Relaxed structures from a DFT study of an O vacancy near the interface of amorphous Y2O3 on amorphous SiO2

They can include metastable forms and reference structures, such as a clean host or a free molecule. Learned potentials proposed many of the starting structures, and made any amorphous part.

A periodic cell (O129Si35Y40, charge -2), relaxed in r2SCAN:
204
Lattice="11 0 0 0 11 0 0 0 24.2653" pbc="T T T"
Si 1.275 5.828 0.182
Y 7.362 9.643 0.445
Si 4.358 0.918 0.515
O 10.805 5.229 0.526
Y 9.109 6.679 0.491
O 10.495 2.274 0.571
O 7.007 7.521 0.581
O 1.3 7.382 0.69
O 5.808 0.392 0.926
O 8.779 0.276 0.99
O 2.43 5.103 1.061
O 5.535 4.536 1.25
Y 5.176 6.666 1.158
O 9.183 8.604 1.452
O 3.373 1.61 1.633
O 7.999 3.085 1.691
O 3.842 8.345 1.681
O 0.916 0.029 1.866
Y 3.829 3.718 2.286
Y 10.148 3.956 2.377
O 8.694 5.878 2.434
O 6.788 9.636 2.514
Y 7.174 1.066 2.666
Y 2.13 7.043 2.819
Y 10.229 10.01 2.793
O 5.651 2.662 3.187
Y 6.985 4.453 3.228
Y 7.64 7.775 3.173
O 5.894 6.48 3.257
Y 1.982 1.093 3.435
O 0.513 2.79 3.596
O 3.326 5.268 3.701
O 0.515 5.648 3.726
O 0.736 8.556 3.681
Y 4.866 9.437 3.746
O 8.916 0.511 3.911
O 8.832 3.747 4.409
O 9.076 8.785 4.425
O 6.13 0.289 4.491
O 3.373 7.941 4.465
O 3.346 10.74 4.489
O 3.075 2.591 4.804
Y 10.416 7.129 4.892
Y 1.719 4.322 5.049
O 0.743 0.346 5.099
Y 9.995 1.922 5.192
Y 4.602 6.266 5.248
O 6.351 8.348 5.249
Y 5.346 2.161 5.338
O 5.996 4.474 5.301
Y 1.921 9.343 5.396
Y 7.75 10.258 5.504
O 9.061 6.3 6.345
O 7.389 2.271 6.503
O 0.511 3.016 6.531
Y 7.845 4.475 6.512
O 0.673 7.769 6.549
O 2.971 5.435 6.564
Y 2.13 1.418 6.689
O 4.27 1.475 7.182
O 4.15 8.163 7.357
Y 6.461 7.985 7.502
O 2.051 10.365 7.486
O 6.491 10.391 7.481
O 6.605 5.814 7.993
Y 2.296 7.013 7.952
Y 10.923 10.04 8.224
Y 7.632 1.123 8.313
Y 9.892 6.694 8.326
O 8.65 8.638 8.349
Y 4.324 10.244 8.366
O 9.048 4.46 8.539
Y 10.931 3.228 8.654
Y 4.274 2.87 8.841
O 0.814 5.325 8.761
O 2.083 2.198 8.912
O 0.436 8.143 9.129
O 6.443 2.887 9.51
O 5.793 8.694 9.56
Y 7.257 4.904 9.844
O 4.542 1.04 9.901
O 2.709 7.006 10.26
Y 7.767 9.025 10.337
O 3.14 9.711 10.336
O 0.573 10.711 10.276
O 8.608 6.807 10.39
O 7.72 0.201 10.483
O 3.607 4.107 10.668
Y 1.629 5.201 10.72
Y 2.488 0.791 10.8
O 0.198 3.398 10.983
Y 1.216 8.648 11.022
O 5.513 5.928 11.101
Y 9.808 0.751 11.198
Y 4.493 8.017 11.157
Y 6.121 1.595 11.442
O 10.991 6.498 11.556
O 9.756 9.377 11.614
Si 9.405 6.365 11.735
Si 4.659 4.721 11.78
O 8.766 4.862 11.93
O 8.243 2.273 12.142
O 5.615 3.566 12.303
O 6.353 9.015 12.424
O 4.091 0.909 12.55
O 0.91 1.427 12.454
Si 0.515 2.966 12.519
O 2.996 8.424 12.841
Si 8.726 3.561 12.942
O 3.669 5.494 12.929
O 1.653 4.037 13.025
O 8.928 7.305 13.002
Si 9.52 8.825 13.107
O 10.233 3.265 13.467
O 10.981 8.726 13.818
Si 6.849 9.72 13.786
O 8.492 9.847 13.829
O 6.205 0.255 13.882
Si 2.383 5.222 13.87
Si 4.548 0.489 14.009
O 1.315 6.442 14.044
O 7.87 4.025 14.215
Si 3.416 8.637 14.365
O 4.048 10.086 14.608
Si 0.827 7.778 14.834
O 4.438 7.49 14.945
O 4.078 1.558 15.146
O 6.814 6.288 15.181
O 6.566 8.909 15.172
O 2.113 8.582 15.337
O 2.7 4.794 15.39
Si 7.345 4.806 15.498
Si 5.894 7.525 15.658
O 0.075 4.28 15.97
O 6.101 3.973 16.093
O 10.95 7.489 16.153
Si 1.633 4.181 16.439
O 1.948 2.61 16.483
Si 3.323 1.776 16.553
O 8.567 4.847 16.586
O 9.376 2.331 16.83
Si 9.823 3.883 16.926
O 2.839 0.425 17.293
O 6.864 1.709 17.299
O 5.796 7.46 17.298
Si 5.895 3.031 17.371
O 4.343 2.643 17.46
O 9.078 8.509 17.633
Si 10.57 7.899 17.664
Si 8.387 1.59 17.882
O 1.724 4.979 17.854
O 4.17 9.335 17.919
O 8.934 0.097 18.117
O 6.788 9.728 18.083
Si 5.576 8.687 18.34
O 0.528 8.959 18.429
O 10.357 4.061 18.459
Si 8.333 9.653 18.489
Si 3.451 10.633 18.547
O 10.63 6.572 18.55
O 6.319 3.86 18.698
Si 0.431 5.205 18.836
O 4.537 0.614 19.229
O 8.382 2.348 19.317
O 2.416 10.136 19.682
Si 7.168 3.226 19.931
O 5.588 8.454 19.944
Si 1.108 9.219 19.931
O 8.484 9.277 20.066
O 0.91 5.225 20.36
Si 5 1.132 20.688
O 6.181 2.232 20.719
O 1.353 7.819 20.726
O 0.068 10.088 20.822
O 7.733 4.401 20.854
O 3.311 6.114 21.006
Si 1.726 6.31 21.251
O 8.406 6.912 21.344
O 3.735 1.832 21.388
Si 5.447 9.204 21.41
O 5.607 10.824 21.382
Si 8.305 8.518 21.47
O 5.902 6.14 21.636
Si 7.442 5.671 21.816
Si 4.397 5.83 22.182
O 4.16 8.792 22.171
O 6.899 8.895 22.2
O 4.415 4.209 22.408
Si 10.721 10.058 22.417
O 9.437 9.003 22.557
Si 3.658 2.8 22.702
O 1.361 6.025 22.786
O 10.267 0.499 23.016
O 8.137 1.948 23.297
O 2.222 2.743 23.323
O 7.798 5.252 23.323
O 1.03 9.754 23.253
O 4.048 6.603 23.527
O 4.786 2.184 23.767
Y 2.886 8.707 23.954
O 3.383 10.894 24.039
Si 9.334 1.377 24.17
Y 6.836 3.386 24.15
Y 1.288 0.96 24.26

A periodic cell (O129Si35Y40, charge +1, net moment 1 μB), relaxed in r2SCAN:
204
Lattice="11 0 0 0 11 0 0 0 24.2653" pbc="T T T"
Si 1.278 5.864 0.151
O 10.437 2.238 0.487
O 10.819 5.215 0.471
Y 9.077 6.618 0.473
Y 7.322 9.576 0.472
Si 4.318 0.841 0.617
O 1.287 7.401 0.701
O 6.986 7.468 0.703
O 8.773 0.196 0.973
O 2.423 5.14 1.043
O 5.709 0.217 1.092
Y 5.144 6.621 1.206
O 5.551 4.51 1.28
O 9.183 8.508 1.452
O 3.315 1.544 1.716
O 3.861 8.343 1.696
O 0.841 0.053 1.845
O 8.009 3.029 1.768
Y 3.768 3.703 2.129
Y 10.135 3.847 2.113
O 8.687 5.708 2.431
O 6.895 9.593 2.611
Y 7.199 1.032 2.668
Y 10.201 9.941 2.723
Y 2.12 7.08 2.807
O 5.566 2.613 3.125
Y 7.664 7.669 3.182
Y 6.944 4.34 3.325
Y 1.879 1.063 3.433
O 5.922 6.367 3.351
O 0.383 2.797 3.571
O 3.3 5.208 3.661
O 0.797 8.621 3.732
Y 4.903 9.456 3.693
O 0.516 5.734 3.755
O 8.959 0.449 3.884
O 9.098 8.734 4.424
O 6.211 0.34 4.547
O 3.427 7.96 4.454
O 3.427 10.845 4.487
O 2.902 2.571 4.821
O 8.441 3.439 4.861
Y 1.628 4.357 5.004
Y 10.473 7.194 4.959
Y 5.005 2.054 5.147
O 0.739 0.336 5.229
Y 9.992 1.887 5.172
Y 4.54 6.19 5.199
O 6.348 8.379 5.258
Y 2.04 9.386 5.422
O 5.821 4.286 5.484
Y 7.802 10.224 5.472
O 9.087 6.243 6.354
O 2.795 5.571 6.514
O 0.429 3.035 6.571
O 0.576 8.059 6.64
Y 2.067 1.488 6.74
Y 7.711 4.56 6.701
O 9.103 0.572 6.893
O 4.219 1.524 7.186
O 4.044 8.313 7.39
O 6.375 10.511 7.405
Y 6.308 8.131 7.489
O 2.047 10.442 7.519
Y 2.219 7.136 7.975
Y 10.854 10.007 8.029
O 6.653 6.049 8.076
Y 7.527 1.057 8.331
O 8.646 8.828 8.316
Y 9.785 6.787 8.358
Y 4.24 10.389 8.361
O 6.624 3.126 8.503
O 9.061 4.569 8.636
Y 10.987 3.459 8.665
Y 4.348 3.007 8.753
O 0.773 5.484 8.801
O 2.112 2.31 8.911
O 0.342 8.258 9.169
O 5.762 8.924 9.562
O 4.716 1.249 9.916
Y 7.208 4.942 9.874
O 0.461 10.918 10.08
O 2.636 7.207 10.274
O 7.752 0.291 10.4
O 8.526 6.887 10.364
Y 7.741 9.069 10.354
O 3.081 9.954 10.358
O 3.523 4.336 10.496
Y 2.458 1 10.751
Y 1.566 5.411 10.8
O 0.191 3.527 10.961
O 5.455 6.163 11.036
Y 1.154 8.849 11.009
Y 4.444 8.218 11.148
Y 9.831 0.812 11.225
Y 6.106 1.478 11.613
O 5.766 3.686 11.553
Si 4.64 4.87 11.565
O 10.893 6.644 11.582
Si 9.313 6.473 11.732
O 9.804 9.531 11.671
O 8.699 4.959 11.917
O 8.213 2.348 12.065
O 0.822 1.509 12.388
O 6.334 9.247 12.362
Si 0.472 3.07 12.499
O 4.073 1.076 12.599
O 2.959 8.532 12.81
Si 8.662 3.636 12.907
O 3.773 5.37 12.923
O 8.779 7.459 12.932
O 1.651 4.087 12.995
Si 9.494 8.914 13.143
O 10.173 3.354 13.425
Si 6.827 9.825 13.793
O 8.471 9.98 13.816
O 6.168 0.37 13.895
Si 2.455 5.212 13.875
O 10.922 8.686 13.865
O 1.425 6.476 13.996
Si 4.494 0.584 14.066
O 7.706 4.024 14.126
Si 3.386 8.7 14.345
O 4.032 10.148 14.581
Si 0.843 7.758 14.846
O 4.419 7.539 14.867
O 6.774 6.301 15.127
O 6.547 8.935 15.11
O 4.036 1.633 15.198
O 2.091 8.64 15.314
O 2.728 4.771 15.387
Si 7.306 4.821 15.471
Si 5.867 7.547 15.614
O 0.097 4.271 15.921
O 6.091 3.994 16.121
O 0.014 7.396 16.171
Si 1.634 4.214 16.457
O 8.595 4.852 16.461
Si 3.321 1.821 16.645
O 1.949 2.651 16.588
O 9.374 2.335 16.801
Si 9.832 3.885 16.873
O 5.77 7.476 17.244
O 2.855 0.444 17.331
O 6.878 1.721 17.303
Si 5.921 3.049 17.41
O 4.369 2.669 17.527
O 9.132 8.534 17.58
Si 10.602 7.883 17.663
O 1.692 5.069 17.833
Si 8.409 1.585 17.875
O 4.189 9.357 17.922
O 8.95 0.09 18.103
O 6.816 9.7 18.058
Si 5.589 8.684 18.323
O 10.343 4.086 18.409
O 0.602 8.925 18.399
Si 8.362 9.64 18.469
O 10.584 6.593 18.606
Si 3.471 10.642 18.578
O 6.385 3.872 18.724
Si 0.402 5.227 18.837
O 4.547 0.624 19.273
O 8.423 2.32 19.32
O 2.44 10.135 19.709
Si 7.219 3.197 19.947
O 5.608 8.427 19.927
Si 1.157 9.178 19.909
O 8.498 9.228 20.044
O 0.908 5.2 20.356
Si 5.048 1.106 20.727
O 6.212 2.22 20.736
O 1.46 7.781 20.691
O 0.078 10.002 20.801
O 7.801 4.339 20.9
O 3.343 5.969 21.045
Si 1.767 6.267 21.227
O 8.441 6.863 21.34
Si 8.325 8.469 21.448
Si 5.482 9.169 21.396
O 5.672 10.786 21.388
O 3.805 1.778 21.505
O 5.933 6.082 21.624
Si 7.475 5.63 21.808
Si 4.449 5.763 22.212
O 4.189 8.774 22.166
O 6.92 8.825 22.204
Si 10.722 9.995 22.386
O 4.531 4.15 22.547
O 9.449 8.941 22.553
Si 3.729 2.75 22.802
O 1.384 6.067 22.779
O 10.236 0.443 22.971
O 1.032 9.738 23.244
O 8.042 1.862 23.339
O 7.8 5.236 23.34
O 2.294 2.734 23.442
O 4.105 6.578 23.541
O 4.814 2.126 23.925
Y 2.903 8.681 23.908
Si 9.295 1.281 24.115
O 3.348 10.866 24.075
Y 1.274 0.912 24.204
Y 6.824 3.389 24.151

A periodic cell (O129Si35Y40), relaxed in r2SCAN:
204
Lattice="11 0 0 0 11 0 0 0 24.2653" pbc="T T T"
Si 1.243 5.89 0.165
Y 9.086 6.693 0.427
O 10.421 2.293 0.539
O 10.79 5.256 0.514
Y 7.328 9.643 0.457
Si 4.288 0.881 0.596
O 6.977 7.543 0.634
O 1.263 7.433 0.703
O 8.745 0.27 1.016
O 2.409 5.184 1.047
O 5.687 0.261 1.051
O 5.524 4.564 1.221
Y 5.145 6.68 1.154
O 9.173 8.582 1.455
O 3.292 1.575 1.707
O 7.948 3.07 1.681
O 3.836 8.376 1.685
O 0.816 0.071 1.881
Y 3.76 3.733 2.109
Y 10.075 3.956 2.289
O 8.64 5.831 2.344
Y 7.153 1.083 2.642
O 6.873 9.649 2.598
Y 2.1 7.062 2.81
Y 10.17 9.996 2.783
O 5.561 2.666 3.112
Y 6.931 4.429 3.207
Y 7.661 7.732 3.152
O 5.89 6.459 3.288
Y 1.876 1.082 3.458
O 0.452 2.828 3.584
Y 4.83 9.441 3.629
O 3.322 5.201 3.667
O 0.757 8.614 3.724
O 0.513 5.732 3.773
O 8.888 0.515 3.95
O 8.79 3.797 4.368
O 3.337 10.765 4.434
O 6.073 0.34 4.478
O 3.397 7.929 4.454
O 9.059 8.774 4.464
O 2.958 2.548 4.874
Y 1.671 4.341 5.026
Y 10.457 7.205 4.97
Y 9.941 2.026 5.156
Y 5.103 2.165 5.194
Y 4.581 6.216 5.204
O 6.334 8.393 5.237
O 0.675 0.345 5.252
O 5.988 4.325 5.381
Y 1.997 9.356 5.414
Y 7.627 10.263 5.421
O 9.169 6.218 6.39
O 8.091 2.118 6.534
O 0.473 3.038 6.548
Y 7.918 4.438 6.521
O 2.92 5.478 6.532
Y 2.09 1.433 6.748
O 0.657 7.947 6.657
O 4.295 1.503 7.182
O 4.172 8.169 7.371
Y 6.413 7.992 7.476
O 2.152 10.361 7.517
O 6.563 10.433 7.454
O 6.671 5.859 7.97
Y 2.326 7.03 7.994
Y 0.038 9.863 8.221
O 8.842 8.747 8.326
Y 7.523 1.194 8.369
Y 9.906 6.681 8.391
Y 4.327 10.272 8.388
Y 10.964 3.312 8.648
O 9.061 4.472 8.614
Y 4.262 2.903 8.84
O 0.845 5.344 8.77
O 2.094 2.217 8.931
O 0.512 8.083 9.229
O 6.47 2.92 9.375
O 5.836 8.741 9.532
O 4.589 1.073 9.908
Y 7.238 4.941 9.86
O 0.61 10.695 10.249
O 2.752 7.019 10.296
Y 7.813 9.072 10.293
O 3.178 9.741 10.345
O 8.593 6.853 10.382
O 7.76 0.254 10.451
O 3.607 4.145 10.647
Y 2.513 0.811 10.812
Y 1.637 5.239 10.765
O 0.185 3.408 10.957
O 5.506 5.978 11.086
Y 1.271 8.657 11.117
Y 9.86 0.723 11.167
Y 4.546 8.065 11.17
Y 6.129 1.584 11.503
O 10.967 6.508 11.556
O 9.766 9.437 11.625
Si 9.381 6.394 11.737
Si 4.662 4.757 11.755
O 8.733 4.894 11.912
O 8.277 2.289 12.094
O 5.675 3.604 12.179
O 0.846 1.432 12.419
O 6.403 9.08 12.378
Si 0.489 2.986 12.505
O 4.092 0.949 12.557
O 3.017 8.445 12.828
Si 8.71 3.585 12.925
O 3.684 5.466 12.937
O 1.653 4.038 12.995
O 8.908 7.349 12.987
Si 9.527 8.854 13.113
O 10.22 3.317 13.452
O 6.209 0.286 13.85
O 0.01 8.72 13.772
Si 6.869 9.751 13.773
O 8.514 9.893 13.83
Si 2.387 5.208 13.879
Si 4.548 0.51 14.02
O 1.335 6.447 14.023
O 7.827 4.021 14.184
Si 3.427 8.646 14.364
O 4.061 10.096 14.591
Si 0.834 7.778 14.828
O 4.45 7.498 14.918
O 4.081 1.574 15.148
O 6.572 8.919 15.134
O 6.815 6.297 15.161
O 2.118 8.589 15.321
O 2.69 4.781 15.393
Si 7.334 4.81 15.487
Si 5.903 7.536 15.646
O 0.071 4.277 15.969
O 6.09 3.982 16.085
O 10.932 7.515 16.129
Si 1.623 4.168 16.45
O 1.937 2.597 16.473
Si 3.321 1.782 16.562
O 8.567 4.852 16.553
O 9.358 2.336 16.823
Si 9.812 3.884 16.92
O 2.85 0.422 17.285
O 6.851 1.712 17.287
O 5.789 7.483 17.279
Si 5.889 3.039 17.367
O 4.335 2.659 17.461
O 9.06 8.502 17.64
Si 10.557 7.905 17.654
Si 8.373 1.586 17.873
O 1.716 4.958 17.866
O 4.158 9.345 17.954
O 8.93 0.094 18.094
O 6.775 9.739 18.084
Si 5.57 8.694 18.343
O 0.515 8.966 18.418
O 10.332 4.066 18.457
O 10.636 6.572 18.526
Si 8.322 9.659 18.487
Si 3.435 10.65 18.564
O 6.324 3.866 18.693
Si 0.415 5.201 18.835
O 4.492 0.652 19.264
O 8.361 2.322 19.32
O 2.382 10.167 19.686
Si 7.16 3.221 19.926
O 5.596 8.444 19.948
Si 1.095 9.223 19.918
O 8.463 9.304 20.073
O 0.879 5.232 20.366
Si 4.994 1.139 20.717
O 6.151 2.263 20.738
O 1.386 7.824 20.703
O 0.04 10.062 20.826
O 7.743 4.386 20.855
O 3.297 6.043 21.027
Si 1.718 6.313 21.236
O 8.392 6.917 21.308
Si 5.445 9.207 21.403
O 5.634 10.825 21.372
O 3.748 1.803 21.495
Si 8.284 8.521 21.459
O 5.889 6.117 21.615
Si 7.437 5.674 21.779
Si 4.4 5.805 22.192
O 4.144 8.822 22.161
O 6.882 8.877 22.217
Si 10.686 10.046 22.414
O 4.459 4.189 22.503
O 9.411 8.981 22.57
Si 3.675 2.786 22.788
O 1.339 6.091 22.784
O 10.212 0.485 23.017
O 8.034 1.884 23.325
O 7.79 5.283 23.301
O 0.995 9.771 23.264
O 2.246 2.77 23.437
O 4.055 6.619 23.519
O 4.772 2.173 23.904
Y 2.861 8.722 23.914
Y 6.811 3.427 24.099
O 3.311 10.905 24.064
Si 9.275 1.356 24.161
Y 1.231 0.964 24.253

A periodic cell (O129Si35Y40, charge -1, net moment 1 μB), relaxed in r2SCAN:
204
Lattice="11 0 0 0 11 0 0 0 24.2653" pbc="T T T"
Si 1.256 5.858 0.174
Y 9.088 6.666 0.432
Y 7.34 9.627 0.443
O 10.444 2.277 0.545
O 10.798 5.237 0.519
Si 4.311 0.884 0.563
O 6.985 7.52 0.59
O 1.286 7.405 0.701
O 5.728 0.298 1.004
O 8.76 0.254 0.991
O 2.42 5.139 1.045
O 5.52 4.539 1.227
Y 5.159 6.663 1.154
O 9.18 8.567 1.439
O 3.311 1.586 1.664
O 7.958 3.05 1.673
O 3.849 8.358 1.676
O 0.854 0.054 1.871
Y 3.779 3.721 2.179
Y 10.088 3.937 2.324
O 8.64 5.82 2.345
O 6.852 9.621 2.551
Y 7.175 1.055 2.651
Y 2.122 7.062 2.815
Y 10.198 9.984 2.769
O 5.589 2.64 3.126
Y 6.945 4.417 3.206
Y 7.666 7.724 3.151
O 5.895 6.452 3.277
Y 1.908 1.089 3.451
O 0.466 2.813 3.598
O 3.318 5.229 3.676
O 0.78 8.612 3.712
Y 4.878 9.433 3.678
O 0.515 5.722 3.757
O 8.921 0.493 3.921
O 8.803 3.768 4.346
O 9.078 8.755 4.426
O 3.382 10.775 4.431
O 6.135 0.308 4.49
O 3.413 7.936 4.452
O 3.011 2.575 4.831
Y 1.667 4.332 5.02
Y 10.477 7.205 4.963
O 0.743 0.359 5.21
Y 9.919 1.969 5.206
Y 5.184 2.137 5.224
Y 4.585 6.221 5.22
O 6.363 8.359 5.248
O 5.981 4.352 5.348
Y 2.019 9.375 5.406
Y 7.718 10.236 5.478
O 9.184 6.207 6.364
O 7.92 2.199 6.483
O 0.465 3.038 6.546
Y 7.891 4.455 6.507
O 2.903 5.485 6.529
O 0.668 7.977 6.629
Y 2.102 1.462 6.727
O 4.284 1.529 7.175
O 4.124 8.189 7.363
Y 6.424 7.989 7.5
O 2.131 10.4 7.51
O 6.497 10.438 7.454
O 6.627 5.824 7.972
Y 2.287 7.038 7.975
Y 0.018 9.936 8.145
Y 7.594 1.153 8.322
O 8.606 8.59 8.317
Y 9.849 6.675 8.388
Y 4.325 10.273 8.376
O 9.036 4.476 8.603
Y 10.935 3.291 8.657
Y 4.263 2.903 8.841
O 0.814 5.347 8.773
O 2.081 2.237 8.922
O 0.414 8.12 9.187
O 6.463 2.881 9.413
O 5.785 8.742 9.548
O 4.546 1.071 9.902
Y 7.225 4.913 9.859
O 0.57 10.719 10.214
O 2.698 7.034 10.274
Y 7.767 9.037 10.317
O 3.131 9.742 10.345
O 7.739 0.224 10.445
O 8.566 6.822 10.412
O 3.591 4.148 10.652
Y 2.482 0.814 10.79
Y 1.614 5.237 10.75
O 0.183 3.415 10.974
Y 9.826 0.747 11.148
O 5.484 5.982 11.082
Y 1.207 8.675 11.061
Y 4.489 8.064 11.161
Y 6.121 1.589 11.453
O 10.954 6.506 11.565
O 9.76 9.408 11.62
Si 4.651 4.758 11.755
Si 9.369 6.376 11.755
O 8.734 4.872 11.938
O 8.252 2.271 12.117
O 5.664 3.608 12.184
O 0.859 1.426 12.422
O 6.361 9.059 12.395
O 4.088 0.947 12.544
Si 0.49 2.975 12.513
O 2.979 8.438 12.832
Si 8.706 3.561 12.94
O 3.674 5.471 12.941
O 1.645 4.032 13.016
O 8.9 7.333 13.007
Si 9.513 8.844 13.112
O 10.216 3.282 13.464
O 10.981 8.723 13.804
Si 6.848 9.743 13.774
O 8.491 9.881 13.821
O 6.196 0.277 13.864
Si 2.378 5.21 13.878
Si 4.537 0.508 14.005
O 1.32 6.442 14.03
O 7.831 4.003 14.205
Si 3.406 8.646 14.358
O 4.04 10.097 14.583
Si 0.823 7.774 14.831
O 4.434 7.5 14.918
O 4.062 1.571 15.138
O 6.562 8.913 15.144
O 6.8 6.287 15.157
O 2.106 8.586 15.33
O 2.684 4.788 15.397
Si 7.324 4.804 15.49
Si 5.888 7.529 15.638
O 0.06 4.28 15.97
O 6.078 3.98 16.088
O 10.94 7.484 16.143
Si 1.614 4.174 16.448
O 1.928 2.602 16.478
Si 3.308 1.778 16.552
O 8.553 4.85 16.566
O 9.355 2.333 16.819
Si 9.803 3.883 16.921
O 2.835 0.419 17.281
O 6.846 1.706 17.281
O 5.782 7.467 17.275
Si 5.879 3.03 17.364
O 4.326 2.647 17.456
O 9.065 8.501 17.624
Si 10.557 7.894 17.656
Si 8.369 1.581 17.866
O 1.705 4.964 17.865
O 4.159 9.339 17.925
O 8.923 0.089 18.091
O 6.775 9.726 18.074
Si 5.565 8.685 18.33
O 0.518 8.955 18.418
O 10.328 4.061 18.457
O 10.618 6.569 18.544
Si 8.322 9.649 18.478
Si 3.437 10.64 18.547
O 6.311 3.854 18.691
Si 0.407 5.199 18.84
O 4.506 0.633 19.239
O 8.36 2.321 19.31
O 2.395 10.146 19.676
Si 7.157 3.214 19.921
O 5.583 8.438 19.933
Si 1.1 9.212 19.918
O 8.469 9.281 20.058
O 0.88 5.222 20.367
Si 4.991 1.128 20.697
O 6.159 2.243 20.727
O 1.374 7.813 20.705
O 7.739 4.387 20.838
O 0.052 10.064 20.819
O 3.297 6.055 21.017
Si 1.717 6.303 21.242
O 8.395 6.906 21.321
O 3.738 1.806 21.443
Si 5.439 9.196 21.394
O 5.618 10.814 21.363
Si 8.289 8.512 21.455
O 5.89 6.115 21.61
Si 7.434 5.662 21.785
Si 4.397 5.803 22.184
O 4.143 8.8 22.152
O 6.882 8.875 22.196
Si 10.7 10.043 22.41
O 4.443 4.185 22.462
O 9.416 8.986 22.555
Si 3.666 2.781 22.748
O 1.345 6.065 22.786
O 10.236 0.485 23.007
O 8.071 1.895 23.302
O 7.786 5.249 23.297
O 1.005 9.751 23.258
O 2.231 2.752 23.377
O 4.056 6.604 23.517
O 4.775 2.16 23.84
Y 2.874 8.706 23.927
O 3.336 10.89 24.049
Y 6.813 3.393 24.114
Si 9.296 1.354 24.155
Y 1.253 0.957 24.252
